Within r2SCAN, an orthorhombic HfMnGe(013) slab in #62 is found to have a work function φ of 4.1 eV.